First-principles data

When CoAg (R-3m) (at 2 GPa) is calculated with hybrid DFT (HSE06), the electronic DOS in a window of about ±0.2 eV centered on the Fermi energy is 0.473 states/eV per atom, the spin polarisation in the vicinity of the Fermi level is -54.31 % and the largest on-site spin moment is 2.206 Bohr magnetons. We ran DFT (PBEsol) on Zn8SeTe7 (Pmm2) (+2.4% shear strain between [100] and [001]) and found that its absorption edge at α = 10 μm⁻¹ is 2.402 eV, its optical reflectivity at a wavelength of 589 nm is 31.46 %, its refractive index n (λ = 589 nm) is 3.535 and its refractive index n (λ = 193 nm) is 1.451. We ran PET-OMat-S (machine-learned potential) on WTa5Al2 (P-4m2) and found that its formation energy from the elements is -0.14 eV atom⁻¹. We ran PET-OMat-S (machine-learned potential) on CaIn2Se4 (P-42m) (remark: without LO-TO splitting) and found that its highest Γ-point phonon frequency is 211 cm-1. When CeNiAl (P-62m) is calculated with DFT (r2SCAN), the formation energy from the elements is -0.55 eV atom⁻¹. When CsCrSb2S7 (C2) is calculated with r2SCAN+rVV10, the magnetic moment per atom is 0.27 μ_B/atom. We ran DFT (r2SCAN) on Ca3As2 (P63/mmc) and found that its calculated electronic band gap is 1.76 eV. When BaLiSeF (P4/nmm) is calculated with DFT (PBEsol) (remark: without LO-TO splitting), the highest Γ-point phonon frequency is 402 cm-1. We ran DFT (PBEsol) on PtCu3 (Pm-3m) (+3% uniaxial strain along [110]) and found that its electronic DOS in a window of about ±0.2 eV centered on the Fermi energy is 0.454 states/eV per atom, its energy relative to the unstrained structure is 4.940 meV atom⁻¹ and its σ_uniaxial (tensile > 0) is 4.144 GPa. When Y3C2 (R-3m) is calculated with DFT (LDA), the electronic DOS in a window of about ±0.2 eV centered on the Fermi energy is 0.382 states/eV per atom. We ran DFT (PBEsol) on Ba2Rh2Zn (R-3m) and found that its cell volume per atom is 32.0 A^3/atom. We ran WC on LiNbTe2 (P63/mmc) and found that its orientationally averaged effective hole mass (harmonic average) is 0.847 m_0, its VRH shear modulus G is 35.47 GPa, its VRH-averaged elastic modulus E is 87.44 GPa, its C11 is 110.5 GPa and its C12 is 31.59 GPa. When BaAg2ZnSn (Imm2) is calculated with WC, the electronic DOS in a window of about ±0.2 eV centered on the Fermi energy is 0.373 states/eV per atom. When Fe2Pd6Au (Fmmm) (spins alternating (110) planes) is calculated with r2SCAN-L, the magnetic moment per atom is 0.00 μ_B/atom. When AgGaGeSe4 (I-4) is calculated with DFT (PBEsol) (remark: without LO-TO splitting), the highest Γ-point phonon frequency is 277 cm-1. We ran DFT (PBEsol) on Mg5BeS3Se3 (P3m1) and found that its orientationally averaged effective hole mass (harmonic average) is 0.700 m_0.